Simulation summary

## δ-molybdenum mononitride [P6$_3$mc, #186], -1% biaxial strain parallel to (0001)
revPBE results
density of electronic states g(E) within roughly 0.4 eV on either side of the Fermi level: 0.415 states/eV per atom

## Be-Mn-Au-Hg compound Be$_3$MnAu$_3$Hg [R3, #146], -1.5% biaxial strain parallel to (0001)
PBEsol results
density of electronic states g(E) within roughly 0.4 eV on either side of the Fermi level: 0.307 states/eV per atom
maximum site-projected spin moment: 3.704 μB
elastic strain energy: 3.697 meV atom⁻¹
average in-plane stress (σ$_{xx}$ + σ$_{yy}$)/2 (tensile > 0): -2.742 GPa

## Lu-Pd-Cd compound Lu$_4$PdCd [F$\bar{4}$3m, #216], at the lattice parameters of Lu$_4$NiCd
WC results
density of electronic states g(E) within roughly 0.4 eV on either side of the Fermi level: 0.830 states/eV per atom

## tetragonal Pt₂CoRuSi₈ [P4mm]
r²SCAN results
density of electronic states g(E) within roughly 0.4 eV on either side of the Fermi level: 0.277 states/eV per atom

## Pt2HgTe3 [P-3m1], -1% biaxial strain in the (0001) plane
LDA results
density of electronic states g(E) within roughly 0.4 eV on either side of the Fermi level: 0.232 states/eV per atom

## copper chromium titanium sulfide CuCrTiS$_4$ [Imma, #74], +0.5% biaxial strain parallel to (100)
LDA results
density of electronic states g(E) within roughly 0.4 eV on either side of the Fermi level: 0.327 states/eV per atom
spin polarisation of the electronic states near the Fermi level: 37.02 %
maximum site-projected spin moment: 3.071 μB

## Hf5NbN6 [P-3m1], +0.5% biaxial strain in the (0001) plane
WC results
density of electronic states g(E) within roughly 0.4 eV on either side of the Fermi level: 0.320 states/eV per atom

## AlB2As3 [P3m1]
r²SCAN results
remark: doubtful: the average over energy may be far from the value at the Fermi level itself, and can even change the other way
density of electronic states g(E) within roughly 0.4 eV on either side of the Fermi level: 0.210 states/eV per atom

## titanium palladium silicide TiPdSi$_2$ [Pmc2$_1$, #26], +2% biaxial strain parallel to (010)
PBE results
density of electronic states g(E) within roughly 0.4 eV on either side of the Fermi level: 0.568 states/eV per atom
elastic strain energy: 5.535 meV atom⁻¹
average in-plane stress (σ$_{xx}$ + σ$_{yy}$)/2 (tensile > 0): 2.835 GPa

## scandium platinum gallium antimonide Sc$_2$Pt$_8$GaSb [R3m, #160]
PBEsol results
density of electronic states g(E) within roughly 0.4 eV on either side of the Fermi level: 0.460 states/eV per atom

## LuFe$_6$Ge$_3$Si$_3$ [P$\bar{6}$m2, #187], uniaxial strain ∥ [0001]: +2.4%
MS2 results
density of electronic states g(E) within roughly 0.4 eV on either side of the Fermi level: 0.494 states/eV per atom
spin polarisation of the electronic states near the Fermi level: -26.38 %
maximum site-projected spin moment: 1.491 μB

## Mo6PbS8 [R-3], +3% biaxial strain in the (0001) plane
LDA results
remark: doubtful
density of electronic states g(E) within roughly 0.4 eV on either side of the Fermi level: 0.502 states/eV per atom

## Au2AgIn3Sn6 [Cm]
PBEsol results
density of electronic states g(E) within roughly 0.4 eV on either side of the Fermi level: 0.413 states/eV per atom

## cobalt nickel silicide CoNi$_4$Si$_{10}$ [Immm, #71], +2.4% biaxial strain parallel to (001)
LDA results
density of electronic states g(E) within roughly 0.4 eV on either side of the Fermi level: 0.244 states/eV per atom

## Al$_2$NAs [P3m1, #156], at the lattice parameters of Al$_2$NP
PBE+D3(BJ) results
density of electronic states g(E) within roughly 0.4 eV on either side of the Fermi level: 0.253 states/eV per atom

## ordered Sn$_{0.4375}$Si$_{0.5625}$ [P3m1, #156], at the lattice parameters of Ge$_7$Si$_9$
PBE results
density of electronic states g(E) within roughly 0.4 eV on either side of the Fermi level: 0.220 states/eV per atom

## Al6N5P [P3m1], -1% biaxial strain in the (0001) plane
RPBE results
density of electronic states g(E) within roughly 0.4 eV on either side of the Fermi level: 0.092 states/eV per atom

## Fe$_4$O$_3$F$_5$ [Amm2, #38]
PBE results
remark: doubtful
density of electronic states g(E) within roughly 0.4 eV on either side of the Fermi level: 0.351 states/eV per atom
spin polarisation of the electronic states near the Fermi level: -6.50 %

## ordered W$_{0.75}$Mo$_{0.25}$Te$_2$ [Pm, #6], P = 4 GPa
rSCAN results
density of electronic states g(E) within roughly 0.4 eV on either side of the Fermi level: 0.276 states/eV per atom

## ordered Hf$_{0.5}$Ti$_{0.5}$VO$_4$ [Cm, #8], -1.2% biaxial strain parallel to (010)
PBEsol results
density of electronic states g(E) within roughly 0.4 eV on either side of the Fermi level: 0.286 states/eV per atom
spin polarisation of the electronic states near the Fermi level: 87.65 %
maximum site-projected spin moment: 0.760 μB
elastic strain energy: 3.692 meV atom⁻¹
average in-plane stress (σ$_{xx}$ + σ$_{yy}$)/2 (tensile > 0): -4.186 GPa

## Ti4S2Se3Te3 [P3m1], on the lattice of Mo4S2Se3Te3
r2SCAN+rVV10 results
density of electronic states g(E) within roughly 0.4 eV on either side of the Fermi level: 0.660 states/eV per atom

## TiMo2NbS8 [P3m1], +2% biaxial strain in the (0001) plane, other dimensions held
vdW-DF-C09 results
density of electronic states g(E) within roughly 0.4 eV on either side of the Fermi level: 0.301 states/eV per atom

## Ga$_3$As$_2$Sb [P2/m, #10]
PBEsol results
density of electronic states g(E) within roughly 0.4 eV on either side of the Fermi level: 0.463 states/eV per atom

## W-Ir-Pt compound W$_6$Ir$_5$Pt [Pmm2, #25], P = 2.5 GPa
PBEsol results
density of electronic states g(E) within roughly 0.4 eV on either side of the Fermi level: 0.558 states/eV per atom